Computed values

compound, symmetry, method, result
Cl10Mn3Tl4, I4/mmm, r2SCAN+U+rVV10, "electron effective mass mn* (density of states) 1.7 m₀; conduction-band effective DOS at room temperature 5.3e+19 cm^-3; energy distance to the next-lowest conduction band with the same spin orientation 0.00 eV; effective hole mass 5.8 m₀; m*_DOS,h 4.6 m₀; effective valence band density of states (300 K) 2.5e+20 cm^-3"
B5Fe3La2, C2, DFT (r2SCAN), Vzz at the La nucleus -20.4 ×10²¹ V/m²; EFG asymmetry (La) 0.34; unsigned quadrupole coupling constant (QCC) of La 102 MHz; highest nuclear quadrupole resonance frequency of lanthanum 21.5 MHz
Ir2NbZn, I4/mmm, DFT (r2SCAN), CIE L* 78; redness (a*) 2; b* coordinate in CIELAB colour space 0.00; CIELAB chroma C* 2
Cu2O5Y2, Pnma, DFT (r2SCAN), number of electrons in occupied 4d states per Y atom 1.2; centroid of the occupied Y 4d PDOS (E_VBM = 0) -3.46 eV; number of electrons in occupied 3d states per Cu atom 9.2; centroid of the occupied Cu 3d PDOS (E_VBM = 0) -2.34 eV; number of electrons in occupied 2p states per O atom 5.0; centroid of the occupied O 2p PDOS (E_VBM = 0) -3.05 eV